Simulation summary

## Rb2NbOCl5 [I4mm]
r²SCANh results
formation energy: -2.1 eV per atom

## Ba2MnRuO6 [R-3m]
r²SCAN results
net magnetic moment: 0.1 μB per atom

## KRu3O6 [P-1]
r²SCAN+rVV10 results
volume: 14 Å³ per atom

## NaFeSiF7 [Imma], metal: Na
r²SCAN results
reduction limit against Na: 2.95 V
capacity for Na of the first step of reduction: 112 mAh/g
oxidation limit against Na: 3.23 V
capacity for Na of the first step of oxidation: 56 mAh/g

## Cs2Au2SeS [Amm2]
r²SCAN results
volume: 35 Å³ per atom

## LaMnNiGe2 [I-4m2]
r²SCAN results
net magnetic moment: 0.8 μB per atom

## W2CoBe2 [Immm]
r²SCAN results
net magnetic moment: 0.0 μB per atom

## Fe2O3 [R-3]
r²SCAN results
formation energy: -1.6 eV per atom
experiment: Fe2O3 (R-3c): formation enthalpy = -824.2 kJ/mol

## Co2TeO6 [P42/mnm]
r²SCAN+U results
volume: 10 Å³ per atom

## La2YbO4 [Fd-3m]
r²SCAN results
volume: 18 Å³ per atom

## TlSr2VO6 [P21/c]
r²SCAN results
formation energy: -2.4 eV per atom

## Ca3Fe3O8 [Pm]
a learned potential, on a structure that the potential relaxed and DFT didn't results
volume by a learned potential, on a structure that it relaxed and DFT didn't: 11.34 Å³ per atom
formation energy by a learned potential, on a structure that it relaxed and DFT didn't: -2.373 eV per atom
energy above rivals by a learned potential, on a structure that it relaxed and DFT didn't: 25 meV per atom